Computed values

GaF<sub>3</sub>(01-12) with one added GaF<sub>3</sub> unit, ligand transfer F* + SiCl4 → Cl* + SiFCl3, which hands Cl to the added Ga atom (originally bonded to 6 F), 2.01 nm^2 surface supercell by ωB97M-V//r²SCAN+rVV10 (remark: r2SCAN+rVV10 missed its lab check on barriers; includes a rearrangement after desorption; the barrier may be largely the molecule's release from another site) => overall activation barrier including product desorption (maximum energy increase from any state to a subsequent one) 0.71 eV
P on Si's site with added H near the interface of nitrided SiO2 on the polar faces of 4H-SiC, d = 3.3 Å into 4H-SiC, interface 1, 4H-SiC (0001) (Si face)/nitrided SiO<sub>2</sub> by HISS (remark: one site in one model; the passivant doesn't stay bonded at the defect; the same calculation in HSE06 missed its lab check) => E(+1/0) − E<sub>V</sub> in terms of the 4H-SiC valence band edge 1.85 eV
RuSi [Pm-3m], Co migration by the vacancy mechanism, on Si's site, paired with a vacancy of Si, rich limits set by the pure elements or spontaneous vacancies, ignoring other compounds by r²SCAN (remark: this method missed its lab check; a structure wasn't relaxed in its final electronic state; may not be converged with the cell's size; diffusion in real samples may be far faster) => activation energy of diffusion with equilibrium vacancies, Ru-rich 3.07 eV, activation energy of diffusion with equilibrium vacancies, Si-rich 3.34 eV
α-cristobalite SiO<sub>2</sub>(101) surface with 4.9 single silanol groups per nm², band of the bend of OH bonded to Hf and Si (one mode per cell) at the reacting site after the step Ge-O-H* + HfCl4 → Ge-O-HfCl3* + HCl (earlier: GeCl4 binds at O-H and loses Cl as HCl, then H2O replaces the grafted group's Cl with OH, releasing HCl (three times)), supercell cross-section 1.6 nm² by PBEsol (remark: not checked against measurements; the product may have lower forms) => integrated IR absorption intensity per cell, polarised along the surface normal 96 km/mol
wurtzite GaN [P63mc], Tc on Ga's site, charge +1, spin 1/2, about Cs symmetry, nucleus: Ga with 4 N at 1.93 to 1.99 Å, 3.21 Å from the atom with the most spin, mean of 2 alike by PBEsol on HSE06 geometries => nuclear quadrupole coupling constant (NQCC) of gallium-69 15.8 MHz, site spin magnetisation (Voronoi-cell integration) 0.012 electrons
ZrSSe (Se-Zr-S from the bottom) on ZrS<sub>2</sub> bilayer sliding from AbC AcB to AbC BaC stacking, site letters run upward, cations lowercase and anions uppercase, layers constrained to equal in-plane lattice constants by LDA (remark: not checked against measurements) => peak interlayer shear stress out of AbC AcB stacking 271 MPa
MoSi<sub>2</sub> [I4/mmm], indium diffusion via vacancies, substitutional on the Si site, paired with V_Si by r²SCAN (remark: not checked against measurements; may not be converged with the cell's size) => solute–vacancy binding enthalpy at 0 K (positive when the pair is bound) 0.20 eV
gas-phase ligand exchange TiCpCl3 + SiH3N(CH3)2 → Ti(N(CH3)2)CpCl2 + SiH3Cl by PW6B95-D3(BJ)//ωB97X-D3(BJ) (remark: not checked against measurements) => ΔH<sub>r</sub>(T = 298 K) 0.8 kJ mol⁻¹
amorphous In-Ga mixed oxide with a molar In-to-Ga ratio of 2:1, O atom (bonded to 2 In and 2 Ga at 1.89 to 2.49 Å), defect-free quenched configuration #6 by r²SCAN (remark: such values missed their lab check; a learned potential made the glass) => ¹⁷O C_Q 3.41 MHz, asymmetry parameter of the nuclear quadrupole interaction 0.56
O vacancy decorated with H and F near the interface of amorphous HfO<sub>2</sub> on amorphous InGaZnO<sub>4</sub>, 0.0 Å deep in a-HfO<sub>2</sub>, measured from interface 1 by HISS (remark: one site in one model; includes a wider rearrangement of the stack; a lower structure may be missing; not checked against measurements) => passivation reaction energy (negative if exothermic) exchanging atoms with H<sub>2</sub> molecules and F<sub>2</sub> molecules, Fermi level at mid-gap of amorphous InGaZnO<sub>4</sub> -4.57 eV, passivation energy E<sub>pass</sub> (HF reactant, negative = exothermic) at midgap Fermi level of amorphous InGaZnO<sub>4</sub> -1.53 eV
C vacancy (V_C) near the Al<sub>2</sub>O<sub>3</sub>/4H-SiC(0001) interface, in 4H-SiC, 4.0 Å from Si-face Al<sub>2</sub>O<sub>3</sub>/4H-SiC(0001) interface 1, site coordinated by 4 Si by TASK (remark: one site in one model; the same calculation in HSE06 missed its lab check) => defect effective U parameter centered on charge state +1 0.05 eV, defect effective U parameter centered on charge state 0 1.25 eV, defect effective U parameter centered on charge state -1 -0.16 eV
gaseous Mo(OAc)2, name: bis(acetato)molybdenum by G0W0@ωB97X-D3(BJ)//ωB97X-D3(BJ) (remark: not checked against measurements) => BE of occupied level 1 (levels counted from the highest, degeneracies grouped) 8.2 eV, BE of occupied level 2 (levels counted from the highest, degeneracies grouped) 8.3 eV, BE of occupied level 3 (levels counted from the highest, degeneracies grouped) 8.7 eV, BE of occupied level 4 (levels counted from the highest, degeneracies grouped) 11.0 eV, BE of occupied level 5 (levels counted from the highest, degeneracies grouped) 11.4 eV, BE of occupied level 6 (levels counted from the highest, degeneracies grouped) 11.8 eV
reaction NH* → H* + N* on Al/Cu-terminated η2-CuAl(001) (axes b < c < a) by RPBE//rev-vdW-DF2 (remark: not checked against measurements) => ΔE<sub>rxn</sub> (species adsorbed separately) 0.62 eV
Cl/Si<sub>0.5</sub>Ge<sub>0.5</sub>(100)-(2×1) at a coverage of one Cl on each dimer atom, etch step (*Ge)(*Si)GeCl2 + HCl(g) → (*Ge)GeCl3 + *SiH (HCl breaking the Ge-Si back bond; once the site has reacted with 1 HCl), Ge site (starting bonds Cl 2.17, Cl 2.18, Si 2.41, Ge 2.45 Å) whose 2.41 Å bond is broken, cell area 1.22 nm² by r²SCAN+rVV10 (remark: not checked against measurements; includes the strain of a crowded layer; one random arrangement of the alloy) => E<sub>ads</sub> = E(surface + reactant) − E(surface) − E(reactant) -0.21 eV, reaction energy ΔE<sub>r</sub> (product relative to isolated reactants) -0.42 eV
hydrogen-containing amorphous carbon (36 at.% H, cell formula C<sub>96</sub>H<sub>54</sub>), reaction C=C + HCl → C(Cl)-CH of one molecule with one C=C bond, at one 1.34 Å bond picked for a low transition state, with the attacked C bonded to 3 C, and the double bond's other C to 1 H and 2 C at angles of 110° and 126° to the bond, in the product by r²SCAN+rVV10 (remark: the glass is a bond-switching model) => distance from the attacked C to the double bond's other C 1.55 Å, C–Cl_mol distance at the attacked C 1.86 Å, distance d(Cl–H) between the molecule's Cl and the H being transferred 2.55 Å, distance from the double bond's other C to the transferred H 1.09 Å
amorphous In-Ga mixed oxide with a molar In-to-Ga ratio of 1:2, mean spectrum of 8 random O atoms, melt-quench model no. 1, without defects, 1 eV smearing, energy calibration from the experimental ZnO peak position by r²SCAN with a full core hole (remark: not checked against measurements; a learned potential made the glass) => height of the only peak in the O K-edge absorption cross-section 1.09 Mb
In-Ga-Zn oxide (amorphous, 3:2:1 metal atomic ratio), O atom (bonded to 2 In, 1 Ga and 1 Zn; 3.40 Å from the defect) at an O vacancy holding two H (charge 0; as two H on metals; the missing O was bonded to 2 In and 2 Ga; nearest metals Ga at 1.6 Å, Ga at 1.9 Å, In at 2.9 Å, In at 3.4 Å and In at 3.5 Å) by r²SCAN (remark: such values missed their lab check; a learned potential made the glass; includes a lasting rearrangement of the glass) => ¹⁷O C_Q 1.94 MHz, asymmetry parameter of the nuclear quadrupole interaction 0.86
WO<sub>2</sub>(H<sub>2</sub>PO<sub>4</sub>)<sub>2</sub>(OH)(H<sub>2</sub>O)⁻ (aq), distorted octahedral, singlet, ligand bound by 2 phosphoryl O, protonated at phosphoryl O ×4; ligand, in any protonation state: phosphate by B3LYP-D4/C-PCM with no outer waters => shortest W–O(phosphoryl) bond length 2.029 Å, longest bond from W to a ligand phosphoryl O 2.141 Å, shortest bond length from W to oxo 1.732 Å, longest W–O<sub>oxo</sub> bond length 1.737 Å, bond distance between tungsten and the hydroxyl oxygen 1.928 Å, W–O distance to the aqua ligand 2.432 Å
single Co adatom on Al(111) with 0.25 ML Pd substituted into the top layer by RPBE (remark: not checked against measurements; the adatom is metastable, as it's lower once it enters or rearranges the surface; functionals disagree on its spin; the added element's arrangement is assumed) => barrier for replacement of a surface-layer atom by the adatom (exchange process) 0.557 eV
monoclinic ZrO2 [P21/c], Ga on Zr's site, charge +2, spin 3/2, about C1 symmetry, nucleus: O with 1 Ga at 2.17 Å and 2 Zr at 2.29 to 2.36 Å, with the most spin by HSE06 (remark: a lower, rearranged state exists) => ¹⁷O principal hyperfine coupling constant (smallest in magnitude) 22.7 MHz, ¹⁷O principal hyperfine coupling constant (middle by magnitude) 27.7 MHz, oxygen-17 hyperfine interaction tensor eigenvalue farthest from zero -103 MHz, core spin-polarisation contribution to A<sub>iso</sub>(¹⁷O) 39.3 MHz
reaction Zr(CH3)2Cp2* → Zr(CH3)Cp2* + CH3* on Al-terminated D023-ZrAl3(110) by r²SCAN+rVV10//rev-vdW-DF2 (remark: this method puts whole depositions too far uphill) => ΔE<sub>rxn</sub> (species adsorbed separately) -0.68 eV
HCl* + * → Cl* + H* on Al-terminated Ni<sub>2</sub>Al<sub>3</sub>(10-11), with * a surface site by rev-vdW-DF2 (remark: not checked against measurements) => ΔE<sub>rxn</sub> (species adsorbed separately) -2.22 eV
Mg at the Ru(0001)/N-terminated wurtzite AlN(000-1) coincidence interface, one solute atom per 0.76 nm², with AlN strained 0.5% and 0.5% to fit a 4:3 surface-cell match at 30° rotation by PBEsol (remark: not checked against measurements; an idealized interface, with no sites tried inside the AlN) => minimum segregation energy over all sites, relative to a substitutional site in bulk Ru (negative if bound) -1.84 eV
amorphous In-Ga mixed oxide with a molar In-to-Ga ratio of 1:1, Ga atom (neighbours O at 1.82, 1.87, 1.93 and 2.33 Å; H at 1.55 Å; nearest metal Ga at 3.01 Å; 1.55 Å from the defect) at interstitial H (charge -1; as H on metal; nearest metals Ga at 1.5 Å, Ga at 1.7 Å, Ga at 2.9 Å, In at 3.0 Å and In at 3.3 Å) by HSE06 ΔSCF on r²SCAN geometries (remark: not checked against measurements; a learned potential made the glass; usually not the lowest form at this charge; without the cell's charged background, about 0.2 eV higher per unit of positive charge) => ΔBE(Ga 2p) relative to the Ga mean in the defect-free film -0.69 eV